According to PBE0-D3(BJ)/SMD//B3LYP-D4, Si-O bond scission in Si(CH3)2(OH)-OSiH3 (low-k OSG cluster model) by aqueous HF in the presence of HCl (microsolvated by 3 additional H2O, c(preassociated etchant) = 1 mol/L, competing associative path, not the lowest path found) (remark: this method missed its lab check) has a Gibbs energy barrier at 25 °C (largest rise from the reactants or any minimum reached first) of 70.8 kJ/mol.